Simulation summary

## bare cubic TaN(100), distorted, Si atom (bonded to H and 3 Cl, and to Ta of the surface) of intact adsorbed SiHCl3, coverage 0.65 per nm²
r2SCAN ΔSCF on r2SCAN+rVV10 geometries results
remark: its lab check passed, but had no case like this; the thin slab distorts; the surface is metastable, as it has a lower form; partly dissociated, with a bond stretched by over 18%; the slab is probably too thin, so it may be 0.4 eV off; at best metastable, as a reacted form is lower
Si 2p3/2 core-level binding energy relative to EF (calibrated against one experimental peak): 101.26 eV

## clean Ta(110), Si atom (in C3H9Si; bonded to 3 C, and to 3 Ta of the surface) of the adsorbed product of the step SiHMe3 → SiMe3* + H*, adsorbed at an areal density of 0.81/nm²
r2SCAN ΔSCF on r2SCAN+rVV10 geometries results
remark: its lab check passed, but had no case like this; the product may have lower forms
Si 2p3/2 core-level binding energy relative to EF (calibrated against one experimental peak): 99.79 eV

## bare Si(100), with buckled dimers (p(2×2)), surface Si atom (bonded to 3 Si, and to I of the adsorbate; 0.4 Å below the adsorbate-free surface's top heavy atom; one of 3 alike) beside intact adsorbed TiI4, coverage 0.85 per nm²
PBEsol ΔSCF on r2SCAN+rVV10 geometries results
remark: its lab check passed, but had no case like this; at best metastable, as a reacted form is lower; less sure, as electrons probably drifted into a level that the hole pulls down
Si 2p3/2 core-level binding energy (CLBE, from the surface's pre-adsorption vacuum level, aligned to one measured peak): 104.88 eV
Si 2p3/2 core-level shift with respect to the substrate line: 0.54 eV

## α-cristobalite SiO2(101) with 4.9 F per nm², surface Si atom (bonded to F and 3 O, and to N of the adsorbate; 1.3 Å below the adsorbate-free surface's top heavy atom) beside intact adsorbed N2H4, coverage 0.61 per nm²
PBEsol ΔSCF on r2SCAN+rVV10 geometries results
remark: its lab check passed, but had no case like this
Si 2p3/2 core-level binding energy (CLBE, from the surface's pre-adsorption vacuum level, aligned to one measured peak): 109.60 eV
Si 2p3/2 core-level shift with respect to the substrate line: 0.09 eV

## bare zinc-blende ZnS(110), Si atom (bonded to N and 3 C) of intact adsorbed SiMe3(NMe2), adsorbed at an areal density of 0.82/nm²
r2SCAN ΔSCF on r2SCAN+rVV10 geometries results
remark: its lab check passed, but had no case like this
Si 2p3/2 core-level binding energy (CLBE, from the surface's pre-adsorption vacuum level, aligned to one measured peak): 106.33 eV

## clean 4H-SiC (11-20), surface Si atom (bonded to 3 C, and to O of the adsorbate; level with the adsorbate-free surface's top heavy atom; one of 2 alike) beside reacted acetylacetone (enol) (split into C5H7O2 (on C and Si) and H (on C)), adsorbed at an areal density of 0.93/nm²
r2SCAN ΔSCF on r2SCAN+rVV10 geometries results
remark: other products may be lower
Si 2p3/2 core-level binding energy (CLBE, from the surface's pre-adsorption vacuum level, aligned to one measured peak): 105.44 eV
Si 2p3/2 core-level shift with respect to the substrate line: -0.09 eV
Si 2p3/2 XPS shift due to initial-state effects, measured from the substrate's own peak: -0.42 eV
final-state relaxation term in BE(Si 2p3/2) − BE(substrate Si 2p3/2): 0.33 eV

## fluorinated β-Ga2O3(010), with 2.9 terminal F and 8.7 bridging F per nm², Si atom (in C3H9Si; bonded to 3 C, and to F of the surface) of reacted SiMe3Cl (split into C3H9Si (on F) and Cl (on Ga)), coverage 0.73 per nm²
PBEsol ΔSCF on r2SCAN+rVV10 geometries results
remark: its lab check passed, but had no case like this; the surface is metastable, as it has a lower form; other products may be lower
Si 2p3/2 core-level binding energy (CLBE, from the surface's pre-adsorption vacuum level, aligned to one measured peak): 107.40 eV

## β-Si3N4(0001) with 6.0 Si-H and 6.0 NH per nm², surface Si atom (bonded to H and 2 N, and to O of the adsorbate; 0.1 Å below the adsorbate-free surface's top heavy atom) beside reacted O3 (split into OH (with H from the slab, on Si), O (on Si) and O (on N)), adsorbed at an areal density of 0.67/nm²
HSE06 ΔSCF on r2SCAN+rVV10 geometries results
remark: its lab check passed, but had no case like this; other products may be lower
Si 2p3/2 core-level binding energy (CLBE, from the surface's pre-adsorption vacuum level, aligned to one measured peak): 104.63 eV
Si 2p3/2 core-level shift with respect to the substrate line: -0.98 eV